1. SiC2N4 [Pn-3m], Al substituting for C, 1 in 8: PBE0 theoretical largest energy gap near the Fermi level 4.050 eV, theoretical electronic gap between occupied and empty levels 0.000 eV, M_tot per cell 1 μB, maximum local spin moment 0.211 μB
2. Ti2Pt2GeSi [R3m], V substituting for Ti (10-fold site), under -0.8% of biaxial strain in the (0001) plane ({111} on the underlying cubic axes), 1 in 8: GGA-PBE lattice constant a 4.168 Å, lattice parameter c 20.69 Å, average nearest-neighbor distance at the 10-coordinate dopant site 2.798 Å, ΔV_atom/V_atom -0.214 %
3. BaPb₂Zn₃O₆ [#5]: MACE-MPA-0 (machine-learned potential) formation energy per atom -1.56 eV per atom
4. InAlN2 [R3m], Pb substituting for Al, 1 in 7: LDA maximum local spin moment 0.102 μB
5. 24R-SiC [R3m], N substituting for C (site 5 of 8), 4.17% N: GGA-PBEsol lattice constant a 3.075 Å, lattice parameter c 60.25 Å, average nearest-neighbor distance at the 4-coordinate dopant site 1.908 Å, ΔV_atom/V_atom -0.475 %
6. Mg₃AlGaO₆ [#8]: GGA-PBEsol lattice constant a 5.524 Å, lattice constant b 3.189 Å, lattice parameter c 13.70 Å, density 3.690 g/cc, average nearest-neighbor distance 1.941 Å, avg. distance from Ga to its 5 NNs 1.898 Å
7. Cd2HgSeTe2 [P3m1], Bi substituting for Se, 1 in 4: revPBE (remark: doubtful: it includes the strain energy of another functional's geometry) ΔE_sub 2.20 eV
8. LiAuCu [Imma], Al substituting for Li, 25% Al: GGA-PBE mean density of states in a window of roughly ±0.4 eV centred on EF 0.330 states/eV per atom
9. AgCu2 [P-3m1], In substituting for Ag, 1 in 9: r²SCAN (remark: doubtful) mean density of states in a window of roughly ±0.4 eV centred on EF 0.306 states/eV per atom
10. Ga4Al2P3Sb3 [P-4m2], neutral Ga vacancy (site 1 of 2), 24-atom cell, from the pure elements: PET-MAD-S 1.6 (machine-learned potential) ΔEf 2.73 eV
11. gray arsenic, neutral monovacancy (VAs), supercell size: 32 atoms: LDA mean density of states in a window of roughly ±0.4 eV centred on EF 0.259 states/eV per atom
12. In3GaSe3S [Pm], sheet, 2 layers: HSE06@PBE E_vac − E_CBM 4.34 eV
13. ordered HfSnS₃.₅Te₀.₅ [#8], neutral Te interstitial (Teᵢ), 24-atom supercell, elemental reference states: GGA-PBEsol ΔEf 0.85 eV
14. TaP₄ (101) [#123], 8.1 Å thick film: AM05 electron work function 4.50 eV
15. ZrGeO4 [Cmmm], neutral Zr-on-Ge antisite, 24-atom cell, from the pure elements: PET-OMat-S+D3(BJ) (machine-learned potential) ΔEf -5.21 eV
16. Sr2HfZrS2O4 [I4/m]: GGA-PBE (remark: doubtful: it includes the strain energy of another functional's geometry) ΔH_mix relative to Sr₂HfZrO₆ (I4/m) and Sr₂HfZrS₆ (I4/m) 93.60 meV atom⁻¹